GGA-PBEsol gives Ga2AlPAs2 in I-4m2 a direction-averaged hole mass m_h (harmonic mean) of 0.172 m_e.
r²SCAN+D3(BJ) predicts that Mg4NSbCl2 in I-4m2 (remark: doubtful) has a direction-averaged hole mass m_h (harmonic mean) of 0.568 m_e.
GGA-PBEsol predicts that SiO2 in P6222 ((10-10) biaxial strain, ε = -1%) (remark: doubtful) has a direction-averaged hole mass m_h (harmonic mean) of 2.452 m_e.
DFT-LDA gives ZnGeO2 in P4/nmm (on the lattice of SnGeO2) a direction-averaged hole mass m_h (harmonic mean) of 0.994 m_e.
vdW-DF predicts that rutile TiO2 ([110]–[001] shear strain: +1.8%) has a direction-averaged hole mass m_h (harmonic mean) of 3.129 m_e, an elastic strain energy of 1.239 meV atom⁻¹ and a τ_shear of 2.025 GPa. Measurements on unstrained TiO2 (anatase, I41/amd) find a hole mass of 0.8 m_e (298 K).
GGA-PBEsol predicts that cubic perovskite BaTiO3 ((001) biaxial strain, ε = +1.2%) (remark: doubtful) has a direction-averaged hole mass m_h (harmonic mean) of 1.166 m_e.
r²SCAN+rVV10 gives CaCdSi2O6 in C2/c a direction-averaged hole mass m_h (harmonic mean) of 2.207 m_e.
WC gives rock-salt MgS in Fm-3m (-1% biaxial strain in the (001) plane) a direction-averaged hole mass m_h (harmonic mean) of 0.489 m_e.
rSCAN predicts that YSc2InN4 in Pmm2 ((001) biaxial strain, ε = -2%) has a direction-averaged hole mass m_h (harmonic mean) of 0.474 m_e, an elastic strain energy of 14.10 meV atom⁻¹ and an avg. in-plane stress (+ = tension) of -8.945 GPa.
optB88-vdW gives Ga3PAs2 in P3m1 (ε = -3% along [1-100], all other strain components zero) a direction-averaged hole mass m_h (harmonic mean) of 0.159 m_e.
GLLB-SC predicts that InAlO3 in R3 (+1.5% biaxial strain in the (0001) plane) (remark: doubtful) has a direction-averaged hole mass m_h (harmonic mean) of 3.108 m_e.
GGA-PBEsol gives NaF in Pm-3m a direction-averaged hole mass m_h (harmonic mean) of 2.652 m_e.
BLYP predicts that Sn3SiO8 in Cmmm (under biaxial strain of +3% in the (100) plane, other dimensions fixed) has a direction-averaged hole mass m_h (harmonic mean) of 1.756 m_e.
LAK gives Hf2TiS6 in C2/m ((001) biaxial strain, ε = -2%) a direction-averaged hole mass m_h (harmonic mean) of 0.348 m_e.
GLLB-SC gives Ge3Si3N8 in P31c (+3% biaxial strain in the (0001) plane, other dimensions held) a direction-averaged hole mass m_h (harmonic mean) of 1.421 m_e.
GGA-PBE gives MnHfO3 in R3c ((0001) biaxial strain, ε = -0.75%) (remark: doubtful) a direction-averaged hole mass m_h (harmonic mean) of 6.293 m_e.